{"compound": "rhombohedral Nb3Mo3AlSn", "space_group": "R3, no. 146", "method": "r²SCAN", "V/N [Å^3/atom]": 17}
{"compound": "hexagonal GdNiIn", "space_group": "P-62m, no. 189", "method": "r²SCAN", "V/N [Å^3/atom]": 20}